Crystal  Symmetry  System  Theory  Remark  Result
moly disilicide  I4/mmm  substitutional In on the Si site (In(Si))  LAK + defect scattering theory  not checked against measurements; only the initial slope, as a whole at.% may add far less; may not be converged with the cell's size  Tr(Δρ_0)/(3c) (c → 0) 21.9 μΩ cm per at.%
(2×1)-reconstructed Si₀.₅Ge₀.₅(100) surface with each dimer atom capped by a single hydrogen atom  -  reaction Si-H* + WF6 → Si-WF5* + HF (ligand exchange on a hydrogen-ended surface), 1.22 nm² cell  transition-state theory on RPBE//r²SCAN+rVV10  not checked against measurements; a higher saddle may lie on the way; one random arrangement of the alloy  log10 of the rate in s⁻¹ per unoccupied site for gas-phase reactant at 1 Torr crossing the barrier at 100 °C -28.4; log10 of the rate in s⁻¹ per unoccupied site for gas-phase reactant at 1 Torr crossing the barrier at 200 °C -22.0; log10 of the rate in s⁻¹ per unoccupied site for gas-phase reactant at 1 Torr crossing the barrier at 300 °C -17.9; log10 of the rate in s⁻¹ per unoccupied site for gas-phase reactant at 1 Torr crossing the barrier at 400 °C -14.9
W in place of one Pt atom in the top plane of the Pt(111) surface  -  -  r²SCAN+rVV10 on rescaled rev-vdW-DF2 geometries  the same calculation in rev-vdW-DF2 missed its lab check on pure metals; reference state: run without spin, though it may be magnetic  ΔE_seg (this site minus the equivalent site at 4.6 Å depth) 1.14 eV
amorphous oxide with a metal composition of In:Ga:Zn = 1:1:2  -  O atom (bonded to 2 Ga and 1 Zn; 3.34 Å from the defect) at an O vacancy holding one H (charge +1; as H on metal; the missing O was bonded to 1 In, 1 Ga and 2 Zn; nearest metals Zn at 1.9 Å, Zn at 1.9 Å, In at 2.3 Å, Ga at 2.9 Å and Ga at 3.6 Å)  DFT-r2SCAN  not checked against measurements; a learned potential made the glass; without the cell's charged background, about 0.2 eV higher per unit of positive charge; with the core hole its sign may differ  initial-state O 1s core-level binding energy shift relative to the O average in the defect-free film -0.59 eV; initial-state O 1s core-level binding energy shift relative to the same atom in the defect-free structure -0.10 eV
the gas-phase reaction AlMe2Cl + HF → AlMe2F + HCl  -  -  transition-state theory on ωB97M(2)//PBE0-D3(BJ)  not checked against measurements; the saddle lies below the separated products; the reactants first form a complex; the barrier from the reactants' complex may be much higher  log10 k_eff (s⁻¹) per molecule at 100 Pa co-reactant pressure and 200 °C 6.0; log10 k_eff (s⁻¹) per molecule at 100 Pa co-reactant pressure and 300 °C 5.4; log10 k_eff (s⁻¹) per molecule at 100 Pa co-reactant pressure and 400 °C 5.0
fluorite-type ScH2  Fm-3m  r2SCAN structure  LAK  -  ⟨v_F⟩ 6.30 ×10⁵ m/s
oxygen vacancy in amorphous Ga₂O₃  -  mean over samples  HSE06 (relaxed in HSE06)  a learned potential made the glass; not checked against measurements  minimax barrier for long-range diffusion starting at the lowest-energy site, charge state +2 1.74 eV
solid NiF₂  P42/mnm  etch reaction NiF2(s) + 2 Hacac(g) → Ni(acac)2(g) + 2 HF(g)  rev-vdW-DF2//r²SCAN+rVV10  only r2SCAN+rVV10 has a lab check's verdict; another spin state is close in energy  energy of the overall reaction per atom removed 0.44 eV
bare W(110) slab  -  bis(ethylbenzene)molybdenum adsorbed on a full inhibitor layer of pyridine (bound by pyridine → C5H4N* + ½ H2; 4.7 per nm²), 1.48 nm² cell  transition-state theory on r²SCAN+rVV10  not checked against measurements; a structure isn't fully relaxed; with estimated vibrations  activation energy for molecular desorption from the Arrhenius equation at 250 °C 0.67 eV; log10 of the frequency factor for molecular desorption in s⁻¹ at 250 °C 18.4; log10 of the first-order rate constant for molecular desorption in s⁻¹ at 150 °C 10.5; log10 of the first-order rate constant for molecular desorption in s⁻¹ at 250 °C 12.0; log10 of the first-order rate constant for molecular desorption in s⁻¹ at 350 °C 13.1
clean GaN(10-10)  -  ordered monolayer of the thiol C12H26S (R-SH → RS* + H*, R = dodecyl, H* on a surface anion)  BEEF-vdW on rev-vdW-DF2 geometries  not checked against measurements; a small difference, which magnifies errors  reaction energy per additional molecule as coverage goes from 2.43 to 3.04 nm⁻² (negative if favourable) -3.0 eV; reaction energy per additional molecule as coverage goes from 3.04 to 4.06 nm⁻² (negative if favourable) -3.2 eV
gaseous SiCl2(CH3)2  -  -  PBE0-D3(BJ)  -  magnitude of the electric dipole moment, μ 2.41 D; HOMO energy -8.64 eV; calculated HOMO-LUMO gap (E_LUMO − E_HOMO) 8.30 eV; zero-point energy 203.6 kJ mol⁻¹; absolute entropy at 298 K and standard pressure 359 J/(mol K)
a free-standing (001) film of 2 cation layers cut from monoclinic (P21/c) HfO2  -  with 2 × (O replaced by 2 F) on each face per 26 Å² cell  r²SCAN on r²SCAN+rVV10 geometries  not checked against measurements  E_surf (mean of both faces, relative to the crystal and free HF and H2O at 0 K) -1.1 J/m²; relative energy ΔE with the bulk m-phase (P21/c) and isolated HF and H₂O at 0 K as reference states -915.5 meV per cation; energy of the exchange reaction between the bare film and HF, evolving H₂O, per O replaced by 2 F (negative if exothermic) -2.570 eV; magnitude of the vacuum potential step across the slab 0.00 eV
α-quartz germanium(IV) oxide  P3₁21  Mg at an interstitial site (Mgᵢ)  DFT-HSE06  a lower state may be missing; the host's gap may be too narrow; this method missed its lab check  charge-state transition level (2+/0) referenced to the VBM 4.12 eV; charge-state transition level (2+/0) under the CBM 1.73 eV
gas-phase reaction SiH3Cl → SiHCl + H2  -  -  r²SCAN+rVV10//PBE0-D3(BJ)  the same calculation in ωB97M-V missed its lab check on main-group barriers  activation enthalpy ΔH‡ at 298 K, one step 244.2 kJ mol⁻¹
molybdenum  Im-3m  [010] step on the (100) surface, unreconstructed, one layer high, from the vicinal (301) surface with terraces 4.7 Å wide  r²SCAN+rVV10 on rescaled PBEsol geometries  such dipoles came out smaller than the few measured ones  step-induced dipole moment μ per edge repeat (μ > 0 lowers the work function) -0.017 D
CH3COCHCOCH3 adsorbate layer on the rhodium (111) surface  -  1.01 nm² cell, acac: acetylacetonate  RPBE//rev-vdW-DF2  not checked against measurements  average formation energy per adsorbate at a coverage of 1.0 nm⁻², relative to gas-phase CH₄, H₂O and H₂ 6.76 eV; average formation energy per adsorbate at a coverage of 2.0 nm⁻², relative to gas-phase CH₄, H₂O and H₂ 6.79 eV; average formation energy per adsorbate at a coverage of 3.0 nm⁻², relative to gas-phase CH₄, H₂O and H₂ 7.15 eV; average formation energy per adsorbate at a coverage of 4.0 nm⁻², relative to gas-phase CH₄, H₂O and H₂ 7.89 eV; average formation energy per adsorbate at a coverage of 5.0 nm⁻², relative to gas-phase CH₄, H₂O and H₂ 7.90 eV
alpha-Al2O3  R-3c  Be on Al's site, charge +1, C1 but nearly C3 symmetry, atom: the defect's Be, with 3 O as neighbours  DFT-r2SCAN  -  single-atom spring constant k_max along the stiffest direction with all other atoms clamped 20.7 eV/Å²; second-largest eigenvalue of the single-atom Hessian (all other atoms frozen) 19.2 eV/Å²; self-force constant along the softest principal axis with the rest of the lattice frozen 5.28 eV/Å²
gaseous SbI2  -  name: antimony diiodide  r²SCAN-D4//ωB97X-D3(BJ)  not checked against measurements  vertical IP 7.71 eV; ionization energy (adiabatic) 7.78 eV
gas-phase dissociative ionization e⁻ + TiCl4(SMe2) → TiCl3(SMe2) + Cl⁺ + 2 e⁻  -  -  PBE0-D3(BJ)//ωB97X-D3(BJ)  not checked against measurements  thermodynamic threshold energy at 0 K 16.18 eV
interstitial H in amorphous In-Ga-Zn oxide (In:Ga:Zn = 1:3:6)  -  mean over sites  DFT-HSE06  a learned potential made the glass; not checked against measurements; the RPA puts such levels lower in energy; some of its traps are shallow in r2SCAN, and may ionise in a larger cell  charge-state transition level (+/-) under the CBM -0.43 eV; position of the +1/-1 charge-state transition below the conduction band bottom, once each charge state has taken any downhill hop -0.44 eV
SiI₂CH₃* → CH₃* + SiI₂* on the Si-terminated C49-TiSi₂(021) surface (a < c < b)  -  -  optB88-vdW//rev-vdW-DF2  not checked against measurements; an adsorbate has partly split  Δ_rE for separately adsorbed species -0.23 eV
α-cristobalite SiO2(101) with 4.9 single silanols per nm²  -  Mo atom (in Cl2H2MoNO; bonded to O, N and 2 Cl, and to O of the surface) of the adsorbed product of the step O-MoOCl3* + NH3 → O-MoOCl2(NH2)* + HCl (earlier: MoOCl4 binds at O-H and loses Cl as HCl), coverage 0.61 per nm²  HSE06 ΔSCF on r²SCAN+rVV10 geometries  its lab check passed, but had no case like this; its calibration, in a metal, may not carry over; the product may have lower forms; less sure, as electrons probably drifted into a level that the hole pulls down; functionals disagree widely; less sure for a transition metal in a compound  Mo 3d5/2 core-electron binding energy (CEBE) from the adsorbate-free substrate's vacuum level on a scale anchored to one measured line 239.56 eV
amorphous oxide with a metal composition of In:Ga:Zn = 4:2:3  -  O atom (bonded to 2 In and 1 Ga; 3.44 Å from the defect) at an O vacancy holding one H (charge -1; as H on metal; the missing O was bonded to 2 In and 1 Ga; nearest metals Ga at 1.7 Å, In at 2.1 Å, Zn at 2.7 Å, In at 3.4 Å and Zn at 3.5 Å)  LAK on r²SCAN geometries  such values missed their lab check; a learned potential made the glass; it may ionize in a larger cell; metals trap two of the electrons, and in HSE06 such forms are almost never as stable as charge +1; includes a lasting rearrangement of the glass  C_Q(¹⁷O) 4.17 MHz
an isolated pair of neutral N and Ta atoms  -  lowest electronic state found, spin-unrestricted  scalar-relativistic Hartree-Fock  unlike r2SCAN's  twice the total spin projection (2S_z) at 0.45 Å 2; twice the total spin projection (2S_z) at 0.9 Å 4; twice the total spin projection (2S_z) at 1.3 Å 2; twice the total spin projection (2S_z) at 1.4 Å 2; twice the total spin projection (2S_z) at 1.5 Å 2
hydrogenated a-C containing 36 atom % H (C₉₆H₅₄ supercell)  -  one NO molecule, at one cell's lowest site, centred 2.57 Å from the nearest atom of the undisturbed glass, closest contact O to H 2.45 Å  r²SCAN on r²SCAN+rVV10 geometries  not checked against measurements; the glass is a bond-switching model; the search can miss sites where the gas takes an electron or reacts  solution energy (relative to the free gas, negative if bound) -0.20 eV
lithium nickel silicide LiNi₂Si  Fm-3m  (111) top surface, current along [10-1], single crystal with fully diffuse surfaces  r²SCAN + a Boltzmann size-effect model  not checked against measurements; its bulk resistivity comes from a calculation that missed its lab check  resistivity of a 5 nm wide square wire at 295 K 20.8 μΩ·cm; resistivity of a 10 nm wide square wire at 295 K 13.7 μΩ·cm; resistivity of a 20 nm wide square wire at 295 K 9.97 μΩ·cm
a-WO₃ surface (4.1 OH nm⁻²) representing the native oxide of tungsten  -  tetrakis(dimethylamido)hafnium adsorbed on a full inhibitor layer of (dimethylamino)trimethylsilane (bound by SiMe3(NMe2) + H* → SiC3H9* + C2H7N; 2.7 per nm²), less one molecule per cell,, 1.46 nm² cell, gas at 10 Pa  transition-state theory on r²SCAN+rVV10  not checked against measurements; one patch of a glass that a learned potential made; with estimated vibrations  log10(equilibrium coverage) of the molecularly adsorbed species at 250 °C, as a fraction of sites and with reactions neglected -8.7
Ru(0001): cyclo[CH(O)CH₂CH₂CHCHCH]* → cyclo[CCHCH(O)CH₂CH₂CH]* + H*  -  -  r²SCAN+rVV10//rev-vdW-DF2  the same calculation in rev-vdW-DF2 missed its lab check  forward barrier E_a,fwd, referenced to the adsorbed reactant 0.56 eV
H-terminated Si(111) (one H per surface Si atom)  -  gain peak (mostly the antisymmetric C-H stretch of CH3 bonded to N) in the infrared difference spectrum (after less before, reacting groups only, field normal to the surface, 20 cm-1 line width) of the step Si-H* + Hf(NEtMe)4 → Si-Hf(NEtMe)3* + HNEtMe, 1.2 nm² cell  r²SCAN+rVV10  the product may have lower forms  wave number (harmonic) 3000 cm-1
amorphous InGaZnO4 (cooled at 270 K/ps)  -  O atom (bonded to 2 In, 1 Ga and 1 Zn at 1.94 to 2.19 Å), defect-free, quenched sample 5  r²SCAN with semicore states  such values missed their lab check; a learned potential made the glass  C_Q(¹⁷O) 0.86 MHz
tungsten silicide  I4/mmm  C11b structure, under a constant hydrostatic pressure of 8 GPa, in tension along [001], other stresses relaxed, stress and strain counted from the hydrostatic state  RPBE  not checked against measurements; in r2SCAN an instability sets in before the peak  ideal tensile strength σ_ideal at the first Cauchy stress maximum 40.2 GPa; engineering tensile strain at peak stress 20 %
antipolar orthorhombic (Pbca) ZrO₂ where Ge occupies 3.12% of the cation sites and uncompensated vacancies occupy 3.12% of the O sites  -  stress-free, one quasi-random Zr31GeO62 cell  HSE06 on r²SCAN+rVV10 geometries  not checked against measurements  E_HOMO − E_HOMO(polar Pca2_1 phase), anion-aligned 0.53 eV; CBO with respect to the polar Pca21 phase, aligned at the anions -0.06 eV